Compound & Space group & Case & Functional & Remark & Result \\
\hline
hydroxylated wurtzite ZnO(10-10), with 3.0 terminal OH, 3.0 bridging OH and 3.0 H2O per nm² & - & surface O atom (bonded to H and 3 Zn; donating an H bond to O; 1.8 Å below the adsorbate-free surface's top heavy atom) beside reacted hexafluoroacetylacetone (enol) (split into C5HF6O2 (on Zn) and H (on O)), coverage 0.75 per nm² & r²SCAN on r²SCAN+rVV10 geometries & other products may be lower & Bader charge of O (ground state) -1.31 e; Bader charge of O (with the core hole, counting its charge) -0.85 e \\
β-Ga$_2$O$_3$ & C2/m, monoclinic & Al replacing Ga next to Hf replacing Ga (Al$_\text{Ga}$–Hf$_\text{Ga}$), charge +1, on the Ga site with 6 O at 1.94 to 2.07 Å, atom: O with 1 Ga at 1.86 Å, 1 Al at 1.92 Å and 1 Hf at 2.02 Å, 1.9 Å from the defect & r2SCAN & - & Bader charge of O (ground state) -1.39 e; change in the Bader charge of O (from the perfect crystal) -0.09 e \\
m-HfO$_2$ & - & La replacing Hf next to Ta replacing Hf (La$_\text{Hf}$–Ta$_\text{Hf}$), q = 0 & r2SCAN & - & Bader charge of O (one atom 3.1 Å from the defect's centre) -1.32 e; Bader charge of O (one atom 3.3 Å from the defect's centre) -1.35 e; Bader charge of O (one atom 3.4 Å from the defect's centre) -1.32 e; Bader charge of O (one atom 3.6 Å from the defect's centre) -1.34 e; Bader charge of O (one atom 3.7 Å from the defect's centre) -1.33 e; Bader charge of O (one atom 4.0 Å from the defect's centre) -1.35 e \\
monoclinic ZrO$_2$ & - & Y replacing Zr next to Y replacing Zr (Y$_\text{Zr}$–Y$_\text{Zr}$), q = 0 & r2SCAN & - & Bader charge of O (one atom 1.3 Å from the defect's centre) -1.40 e; Bader charge of O (one atom 2.0 Å from the defect's centre) -0.74 e; Bader charge of O (one atom 2.5 Å from the defect's centre) -1.33 e; Bader charge of O (one atom 2.8 Å from the defect's centre) -1.37 e; Bader charge of O (one atom 2.9 Å from the defect's centre) -1.36 e; Bader charge of O (one atom 3.0 Å from the defect's centre) -1.37 e \\
A-La$_2$O$_3$ & - & Al replacing La next to Sr replacing La (Al$_\text{La}$–Sr$_\text{La}$), charge -1, atom: O with 1 Al at 1.79 Å, 2 La at 2.49 to 2.50 Å and 1 Sr at 2.79 Å, 1.8 Å from the defect & r2SCAN & - & Bader charge of O (ground state) -1.54 e; change in the Bader charge of O (from the perfect crystal) -0.18 e \\
hydroxylated bixbyite Y2O3(111), with 3.1 bridging OH per nm² & - & O atom (in C5HF6O2; bonded to C, and to Y of the surface; one of 2 alike) of reacted hexafluoroacetylacetone (enol) (split into C5HF6O2 (on Y) and H (on O)), coverage 0.52 per nm² & r²SCAN on r²SCAN+rVV10 geometries & other products may be lower & Bader charge of O (ground state) -1.22 e; range of the initial-state O 1s shifts over the like atoms (highest less lowest) 0.09 eV \\
clean GaAs(110) & - & O atom (bonded to H and O) of intact adsorbed H2O2, θ = 0.74 nm⁻² & r²SCAN on r²SCAN+rVV10 geometries & at best metastable, as a reacted form is lower; less sure, as electrons probably drifted into a level that the hole pulls down & Bader charge of O (with the core hole, counting its charge) -0.41 e; adsorbate's gain of Bader electrons with the core hole (which overstates the charge transfer) 0.65 \\
Si0.5Ge0.5(100), with OH on each dimer's Si and H on its Ge, on alternate sides of the row & - & surface O atom (bonded to H and Si, and to B of the adsorbate; level with the adsorbate-free surface's top heavy atom) beside intact adsorbed BCl3, coverage 0.82 per nm² & r²SCAN on r²SCAN+rVV10 geometries & one random arrangement of the alloy & Bader charge of O (ground state) -1.52 e; Bader charge of O (with the core hole, counting its charge) -0.97 e \\
cubic Sc$_2$O$_3$ & - & Al replacing Sc next to Zr replacing Sc (Al$_\text{Sc}$–Zr$_\text{Sc}$), charge -1, on the Sc site with 6 O at 2.12 Å and the Sc site with 6 O at 2.08 to 2.16 Å, atom: O with 1 Al at 1.99 Å, 2 Sc at 2.12 to 2.18 Å and 1 Zr at 2.22 Å, 2.0 Å from the defect & r2SCAN & - & Bader charge of O (ground state) -1.46 e; change in the Bader charge of O (from the perfect crystal) -0.08 e \\